Within DFT (r2SCAN), LaIn(PO4)2 in P-3 (remark: has imaginary modes) is found to have an electronic contribution to the dielectric constant of 3.15, a real part of the refractive index of 1.77, a birefringence δ of 0.021, a reflectivity below the band gap of 0.078, an α$_{el}$ of 15.6 Å³ per formula unit and a highest infrared-active longitudinal optical mode frequency of 1152 cm⁻¹.

Electrons in Zn2TaN3 in Cmc21 was studied in HSE06+SOC, where its Seebeck coefficient α for a doping density of 1e+18/cm³ at 300 K equals -473 μV/K, its Seebeck coefficient α for a doping density of 1e+19/cm³ at 300 K equals -278 μV/K, its Seebeck coefficient α for a doping density of 1e+20/cm³ at 300 K equals -111 μV/K and its Seebeck coefficient α for a doping density of 1e+21/cm³ at 300 K equals -48 μV/K.

Within DFT (r2SCAN), MgSe$_2$O$_5$ in No. 60 (calculated at 300 K) is found to have a frequency ω at which the normalized cumulative κ$_L$ of 100 nm grains reaches 50% of 63 cm⁻¹ and a frequency ω at which the normalized cumulative κ$_L$ of 100 nm grains reaches 90% of 237 cm⁻¹.

Ba2WMoO8 in I-4 (at 600 K) was studied in DFT (r2SCAN), where its percentage ratio of third-order to harmonic forces under classical thermal sampling equals 20, its four-phonon percentage of the total scattering rate of heat-carrying phonons equals 18 and its coherence contribution to lattice thermal conductivity in percent equals 27.

LaGd3O4Cl4 in Amm2 was studied in DFT (r2SCAN), where its magnetic moment per atom equals 0.58 μB per atom.

Within r²SCAN+rVV10, GaSbTe$_3$ in No. 11 (remark: without LO-TO splitting) is found to have a highest Γ-point phonon frequency of 232 cm⁻¹.

Within DFT (r2SCAN), Bi$_5$Co$_5$Nb$_4$ in No. 82 is found to have a specific isochoric heat capacity c$_v$ at T = 298 K of 0.191 J/g·K.

CsErZnTe3 in Cmcm was studied in r²SCAN+rVV10, where its average vibrational frequency of the cesium atoms equals 55 cm⁻¹, its average vibrational frequency of the erbium atoms equals 91 cm⁻¹, its average vibrational frequency of the zinc atoms equals 129 cm⁻¹ and its average vibrational frequency of the tellurium atoms equals 101 cm⁻¹.

Conduction electrons in AgAsSeO$_6$ in No. 149 was studied in HSE06+SOC, where its Seebeck coefficient α for a doping density of 1e+18/cm³ at 300 K equals -375 μV/K, its Seebeck coefficient α for a doping density of 1e+19/cm³ at 300 K equals -188 μV/K and its Seebeck coefficient α for a doping density of 1e+20/cm³ at 300 K equals -56 μV/K.

Within DFT (r2SCAN), CuInO(PO4) in Pnma is found to have a √⟨u_a²⟩ of Cu at 298 K of 0.092 Å, an RMS atomic displacement (Cu, b axis, 298 K) of 0.074 Å, a √⟨u_c²⟩ of Cu at 298 K of 0.071 Å, a √⟨u_a²⟩ of In at 298 K of 0.069 Å, an RMS atomic displacement (In, b axis, 298 K) of 0.068 Å and a √⟨u_c²⟩ of In at 298 K of 0.069 Å.

Within DFT (r2SCAN), Sr3EuRhO6 in R-3c is found to have a single-axis rms displacement u$_{rms}$ (Sr, 0 K) of 0.039 Å, a single-axis rms displacement u$_{rms}$ (Eu, 0 K) of 0.031 Å, a single-axis rms displacement u$_{rms}$ (Rh, 0 K) of 0.030 Å and a single-axis rms displacement u$_{rms}$ (O, 0 K) of 0.058 Å.

Ag2BiAsSe4 in Imma was studied in DFT (r2SCAN) (remark: has imaginary modes; without LO-TO splitting), where its highest Γ-point phonon frequency equals 173 cm⁻¹.